First-principles data

With r²SCAN, we obtain for Pb3Y4Si5 (space group C2) an average distance from the Pb site to its 3 nearest neighbors of 2.817 angstrom.